Computed values

Task: estimate the r2SCAN result for BiTiZr [Cmcm].
Answer: optical absorption per unit volume of a small spherical particle in water between 400 and 700 nm 13 μm²/μm³ and optical absorption per unit volume of a small spherical particle in water between 700 and 1350 nm 4.8 μm²/μm³

Q: What does r2SCAN give for Ga5InCu [P4/mmm]?
A: The R(450 nm) is 88 %, the R(550 nm) is 89 %, the R(633 nm) is 86 % and the R(650 nm) is 86 %.

Task: estimate the r2SCAN+rVV10 result for C16H12CoN6S2 [C2/c].
Answer: me*[001] 13 m0

Q: What does r2SCAN+rVV10 give for PtSrBaSi [R3m]?
A: The Ba 5d projected DOS at the Fermi level (states/eV per Ba atom) is 0.94, the Sr 4d projected DOS at the Fermi level (states/eV per Sr atom) is 0.73, the Pt 5d projected DOS at the Fermi level (states/eV per Pt atom) is 0.47 and the Si 3p projected DOS at the Fermi level (states/eV per Si atom) is 0.95.

Task: estimate the r2SCAN result for OsRb6F12 [R-3].
Answer: energy above the hull (EAH) 89 meV/atom, cohesive energy of the solid 3.70 eV per atom, density ρ 3.34 g/cm^3 and DFT+SOC formation energy -2.480 eV per atom

Task: estimate the r2SCAN+U result for V4SnLi3O12 [P1].
Answer: number of electrons in occupied 2p states per O atom 4.9 and barycentre of the filled part of the O 2p band referenced to the valence band edge Ev -3.90 eV

Q: What does r2SCAN give for BiCaLiF6 [P-31c]?
A: The hole effective mass in the ab plane is 2.8 m0 and the hole effective mass along the c axis is 1.6 m0.

Task: estimate the r2SCAN result for SnRuIrO6 [P42nm].
Answer: electron mass m* in the basal (ab) plane 2.7 m0 and me*[001] 20 m0

Task: estimate the r2SCAN result for SnZnTeO6 [P-31c].
Answer: first-neighbor distance r(Te–O) 1.93 angstrom, first-neighbor distance r(Zn–O) 2.07 angstrom and first-neighbor distance r(Sn–O) 2.09 angstrom

Q: What does r2SCAN give for Zr6MgSc [Amm2]?
A: The L* (CIELAB colour) is 81, the CIE 1976 a* coordinate is -1, the b* coordinate in CIELAB colour space is 0.00 and the C* (CIELAB color) is 1.

Task: estimate the r2SCAN result for Cu3Ti3C [Fd-3m].
Answer: formation energy from the elements -0.4 eV per atom

Task: estimate the r2SCAN result for La2CoPtC [P4/mmm].
Answer: imaginary part of the interband dielectric function at 0.5 eV 25, imaginary part of the interband dielectric function at 0.75 eV 23, imaginary part of the interband dielectric function at 1 eV 25, imaginary part of the interband dielectric function at 1.25 eV 18, imaginary part of the interband dielectric function at 1.5 eV 18 and imaginary part of the interband dielectric function at 2 eV 19